Task: estimate the HSE result for B on Ga's site next to Sn on Ga's site in zinc-blende GaAs (F-43m).
Answer: E_bind (B_Ga^{0} + Sn_Ga^{+1} → (B_Ga-Sn_Ga)^{+1}, positive means attraction) 0.03 eV

Q: What does PBE0 give for F_O-C_O in monoclinic zirconium oxide (P2_1/c, #14) (remark: C_O–F_O(+7) may not be converged; C_O(+6) may not be converged)?
A: The E_bind (C_O^{+6} + F_O^{+1} → (C_O-F_O)^{+7}, positive means attraction) is -0.62 eV.

Q: What does PBE0 give for F on O's site next to Ge on La's site in hexagonal La2O3 (P-3m1) (remark: the host may rearrange around F_O–Ge_La(-2))?
A: The E_bind (F_O^{+1} + Ge_La^{-3} → (F_O-Ge_La)^{-2}, positive means attraction) is 0.60 eV.

Q: What does PBE0 give for La_Zr-C_O in monoclinic HZO (HfZrO4) (Pc, #7) (ordered alloy)?
A: The E_bind (C_O^{+2} + La_Zr^{-1} → (C_O-La_Zr)^{+1}, positive means attraction) is 0.94 eV, the E_bind (C_O^{+1} + La_Zr^{-1} → (C_O-La_Zr)^{0}, positive means attraction) is 0.82 eV, the E_bind (C_O^{0} + La_Zr^{-1} → (C_O-La_Zr)^{-1}, positive means attraction) is 0.60 eV and the E_bind (C_O^{-2} + La_Zr^{-1} → (C_O-La_Zr)^{-3}, positive means attraction) is -0.87 eV.

Task: estimate the HSE result for V_In-Mg_Zn in monoclinic IGZO (InGaZnO4) (P2/m, #10) (ordered alloy) (remark: Mg_Zn–v_In(-2) can rearrange into a lower defect; Mg_Zn–v_In can rearrange into a lower defect).
Answer: E_bind (Fermi energy at mid-gap, positive means attraction) -0.01 eV

Task: estimate the HSE result for V_O-V_O in quartz (silicon dioxide) (P3_221, #154).
Answer: E_bind (V_O^{0} + V_O^{0} → (V_O-V_O)^{0}, positive means attraction) 0.18 eV and E_bind (V_O^{-1} + V_O^{0} → (V_O-V_O)^{-1}, positive means attraction) 0.60 eV

Q: What does HSE give for O_N-Mg_Al in wurtzite aluminum nitride (P6_3mc, #186)?
A: The E_bind (Fermi energy at the valence band edge, positive means attraction) is 0.58 eV, the E_bind (Fermi energy at mid-gap, positive means attraction) is 1.15 eV, the E_bind (Fermi energy at the conduction band edge, positive means attraction) is 0.24 eV and the E_bind (neutral defects, positive means attraction) is 5.78 eV.

Task: estimate the PBE0 result for N_O-Al_Mg in cubic magnesia (MgO) (Fm-3m, #225) (remark: Al_Mg–N_O(+4) may not be converged).
Answer: E_bind (Al_Mg^{+1} + N_O^{+3} → (Al_Mg-N_O)^{+4}, positive means attraction) -0.60 eV

Q: What does HSE give for Mg on In's site next to Si on In's site in bixbyite In2O3 (Ia-3)?
A: The E_bind (Fermi energy at mid-gap, positive means attraction) is 0.45 eV, the E_bind (Fermi energy at the conduction band edge, positive means attraction) is 0.45 eV and the E_bind (neutral defects, positive means attraction) is 2.29 eV.

Task: estimate the PBE0 result for F_i-In_Hf in baddeleyite-type hafnium dioxide (remark: In_Hf–F_i(0) can rearrange into a lower defect; the host may rearrange around In_Hf–F_i(0); In_Hf–F_i can rearrange into a lower defect; the host may rearrange around F_i(0); F_i can rearrange into a lower defect).
Answer: E_bind (In_Hf^{0} + F_i^{0} → (In_Hf-F_i)^{0}, positive means attraction) 1.76 eV

Task: estimate the HSE result for O_i-B_Si in β-silicon nitride (remark: B_Si–O_i can rearrange into a lower defect; the host may rearrange around O_i(-2)).
Answer: E_bind (Fermi energy at mid-gap, positive means attraction) -0.16 eV

Q: What does r²SCAN give for Si_Sc-N_O in cubic scandium(III) oxide?
A: The E_bind (N_O^{+4} + Si_Sc^{+1} → (N_O-Si_Sc)^{+5}, positive means attraction) is 0.28 eV, the E_bind (N_O^{+3} + Si_Sc^{+1} → (N_O-Si_Sc)^{+4}, positive means attraction) is 0.86 eV, the E_bind (N_O^{+2} + Si_Sc^{+1} → (N_O-Si_Sc)^{+3}, positive means attraction) is 0.76 eV, the E_bind (N_O^{+1} + Si_Sc^{+1} → (N_O-Si_Sc)^{+2}, positive means attraction) is 0.75 eV, the E_bind (N_O^{0} + Si_Sc^{+1} → (N_O-Si_Sc)^{+1}, positive means attraction) is 0.68 eV and the E_bind (N_O^{-1} + Si_Sc^{+1} → (N_O-Si_Sc)^{0}, positive means attraction) is 0.71 eV.